Computed values

Within HSE06, C on O's site next to Cl on O's site in monoclinic ZrO2 (P21/c) (charge -2, spin 1/2, on the O site with 4 Zr at a mean 2.21 Å and the O site with 3 Zr at a mean 2.09 Å, about C1 symmetry, nucleus: Zr with 6 O at 2.11 to 2.28 Å and 1 Cl at 2.41 Å, with the most spin) (remark: hardly checked against measurements for such a metal; the orbital term is left out, and may be large; the isotropic part lacks core polarization) is found to have an anisotropic component (A∥ − A$_{iso}$)/2 of the ⁹¹Zr hyperfine tensor of -10.3 MHz.
Within HSE06, Co incorporated on the Hf sublattice (CoHf) in ordered Hf$_{0.5}$Zr$_{0.5}$O$_{2}$ (Pc) (polar orthorhombic phase, Hf and Zr in alternate (001) planes, charge +1, spin 1, about C1 symmetry, nucleus: Zr with 7 O at 2.08 to 2.29 Å, 3.63 Å from the atom with the most spin) (remark: hardly checked against measurements for such a metal; a lower, rearranged state exists; the ground state is unsure; the isotropic part lacks core polarization) is found to have an anisotropic component (A∥ − A$_{iso}$)/2 of the ⁹¹Zr hyperfine tensor of -0.58 MHz.